| Crystal | Symmetry | Case | Theory | Remark | Result |
|---|---|---|---|---|---|
| BaNi2Si(11-20) surface | R-3m | 12.0-Å-thick slab | N12 | doubtful: it includes the strain energy of another functional's geometry | surface energy 1.16 J/m² |
| Sr2AgGe2 | C2/m | neutral Ag monovacancy, 30-site supercell, all Δμ = 0 relative to the elemental phases | r2SCAN meta-GGA | doubtful: it includes the strain energy of another functional's geometry | formation energy 0.84 eV |
| ZrSnSe4 | - | neutral Se monovacancy (site 2 of 3) in a sheet, 36-site supercell, all Δμ = 0 relative to the elemental phases | TM | doubtful: it includes the strain energy of another functional's geometry | formation energy 2.36 eV |
| MoCo2(10-10) surface | P6_3/mmc | 8.0-Å-thick slab | r2SCAN meta-GGA | - | density of states within about 0.2 eV of the Fermi level 0.925 states/eV per atom; spin polarisation near the Fermi level -37.66 %; largest spin moment on one atom 2.026 μB |
| CoAgAl2 | I-4m2 | - | PET-OMat-S (machine-learned potential) | - | formation energy -0.16 eV per atom |
| EuFe2Si2 | I4/mmm | Hf dopant on a Eu site, 1 out of 5 | HSE06 hybrid DFT | - | density of states within about 0.4 eV of the Fermi level 0.400 states/eV per atom; spin polarisation near the Fermi level 14.57 %; net spin moment of the cell 35.46 μB; largest spin moment on one atom 6.396 μB |
| RuIr4(110) surface | I4/m | 12.8-Å-thick slab | DFT (PBEsol) | - | work function 5.08 eV |
| MgNb2Ir3 | P4/mmm | (110) surface, 8.3 Å film | HSE06 hybrid DFT | - | work function 4.53 eV |